{"compound": "aqueous equilibrium [Pd(SO4)(H2O)3] + SO4²⁻ ⇌ [Pd(SO4)2(H2O)2]²⁻ + H2O", "system": "ligand, in any protonation state: sulfate", "method": "r²SCAN-D4/SMD//B3LYP-D4 with no outer waters", "remark": "the same calculation in ωB97M-V/SMD missed its lab check; the method's mean absolute error on like measurements is 10.1 log units", "binding constant expressed as log10 K at 25 °C": 11.6}
{"compound": "ligand substitution [Mn(H2O)6]³⁺ + SO4²⁻ → [Mn(SO4)(H2O)5]⁺ + H2O in water", "system": "ligand, in any protonation state: sulfate", "method": "r²SCAN-D4/SMD//B3LYP-D4 with no outer waters", "remark": "the same calculation in ωB97M-V/SMD missed its lab check; the method's mean absolute error on like measurements is 10.1 log units", "binding constant expressed as log10 K at 25 °C": 26.1}
{"compound": "reaction [Sc(C2O4)(H2O)5]⁺ + C2O4²⁻ ⇌ [Sc(C2O4)2(H2O)3]⁻ + 2 H2O in aqueous solution", "system": "ligand, in any protonation state: oxalate", "method": "PBE0-D3(BJ)/SMD//B3LYP-D4 with no outer waters", "remark": "the same calculation in ωB97M-V/SMD missed its lab check; the method's mean absolute error on like measurements is 10.0 log units", "binding constant expressed as log10 K at 25 °C": 16.3}
{"compound": "aqueous-phase conversion of [V(H2O)6]³⁺ to [V(C6H4O2)(H2O)4]⁺ by uptake of C6H4O2²⁻ and loss of 2 H2O", "system": "ligand, in any protonation state: catecholate", "method": "PBE0-D3(BJ)/SMD//B3LYP-D4 with no outer waters", "remark": "the same calculation in ωB97M-V/SMD missed its lab check; the method's mean absolute error on like measurements is 10.0 log units", "binding constant expressed as log10 K at 25 °C": 45.7}
{"compound": "complexation equilibrium [Cr(C2H4NO2)(H2O)4]²⁺ + C2H4NO2⁻ ⇌ [Cr(C2H4NO2)2(H2O)2]⁺ + 2 H2O in water", "system": "ligand, in any protonation state: glycinate", "method": "PBE0-D3(BJ)/SMD//B3LYP-D4 with no outer waters", "remark": "the same calculation in ωB97M-V/SMD missed its lab check; the method's mean absolute error on like measurements is 10.0 log units", "binding constant expressed as log10 K at 25 °C": 20.2}
{"compound": "the aqueous equilibrium [Pd(C2O4)(H2O)2] + C2O4²⁻ ⇌ [Pd(C2O4)2]²⁻ + 2 H2O", "system": "ligand, in any protonation state: oxalate", "method": "r²SCAN-D4/SMD//B3LYP-D4 with 12 explicit outer waters", "remark": "the same calculation in ωB97M-V/SMD missed its lab check; the method's mean absolute error on like measurements is 2.9 log units", "binding constant expressed as log10 K at 25 °C": 4.4}
{"compound": "the aqueous equilibrium [RuI(H2O)5]²⁺ + I⁻ ⇌ [RuI2(H2O)4]⁺ + H2O", "method": "r²SCAN-D4/SMD//B3LYP-D4 with no outer waters", "remark": "the same calculation in ωB97M-V/SMD missed its lab check; the method's mean absolute error on like measurements is 10.1 log units", "binding constant expressed as log10 K at 25 °C": 8.7}
{"compound": "reaction [In(H2O)6]³⁺ + C5H8NO2⁻ ⇌ [In(C5H8NO2)(H2O)4]²⁺ + 2 H2O in aqueous solution", "system": "ligand, in any protonation state: L-prolinate", "method": "ωB97M-V/C-PCM//B3LYP-D4 with no outer waters", "remark": "the same calculation in ωB97M-V/SMD missed its lab check", "binding constant expressed as log10 K at 25 °C": 27.5}